First-principles data

1. Hf$_{2}$MnFeIr$_{2}$Al$_{2}$ (space group P-4m2, no. 115): rVV10 theoretical band gap 0.0 eV
2. UIr6Ge6 (space group P6/mmm): HSE06 (remark: not the ground state) volume 16 Å³ per atom
3. W$_{3}$S$_{4}$Se$_{2}$ (space group P3m1, no. 156): GFN1-xTB (tight binding) (remark: doubtful: it relaxed to a cell whose proportions differ from the given one's by over 8%) volume 18 Å³ per atom
4. Au$_{2}$AsPS$_{8}$ (space group P-4, no. 81): MACE-MPA-0 (machine-learned potential) energy of formation 0.1 eV per atom
5. BaSr$_{2}$AlO$_{4}$F (space group I4/mcm, no. 140), -2.4% biaxial strain in the (110) plane: r2SCAN+D3(BJ)-ATM mean electron mass 1.11 electron masses
6. Ti$_{4}$WC$_{4}$N (space group R-3m, no. 166): SevenNet-0 (machine-learned potential) shear modulus (Hill average) 115.8 GPa, Young's modulus (Hill average) 306.9 GPa, elastic constant C11 444.8 GPa, elastic constant C12 212.6 GPa, elastic constant C13 225.8 GPa, elastic constant C33 419.5 GPa
7. C$_{2}$H$_{6}$Zn (space group P2$_{1}$/c, no. 14), at 2 GPa: PBEsol+D3(BJ) (remark: doubtful) hole mass (harmonic mean over directions) 1.573 m_e
8. LuInSe2 (space group R-3m): HSE06 energy of formation -1.4 eV per atom
9. NaLi$_{2}$LaP$_{2}$ (space group P-3m1, no. 164): vdW-DF2 volume 20 Å³ per atom
10. In2Ga3Al3As8 (space group P3m1), -2.4% biaxial strain in the (10-10) plane: PET-OMat-S (machine-learned potential) energy relative to the unstrained cell 11.23 meV/atom, mean in-plane stress, positive in tension -3.032 GPa
11. Al$_{5}$B$_{2}$P$_{2}$As$_{5}$ (space group R3m, no. 160), +2% biaxial strain in the (0001) plane: MACE-MPA-0 (machine-learned potential) energy relative to the unstrained cell 7.857 meV/atom, mean in-plane stress, positive in tension 3.138 GPa
12. HfSn$_{2}$ZrS$_{8}$ (space group C2/m, no. 12): PBEsol hole mass (harmonic mean over directions) 0.340 m_e
13. BeCN$_{2}$ (space group I-42d, no. 122): HSE06 theoretical band gap 5.9 eV
14. Zr$_{2}$PtNi$_{3}$In$_{2}$ (space group P-4m2, no. 115): WC density of states within about 0.2 eV of the Fermi level 0.738 states/eV per atom
15. ThCr2Si2-type BaRh2As2 (space group I4/mmm), -1% uniaxial strain along [001]: r2SCAN volume 21 Å³ per atom
16. NaGaCl$_{3}$Br (space group Cm, no. 8), -2.4% uniaxial strain along [010]: r2SCAN theoretical smallest direct gap 4.553 eV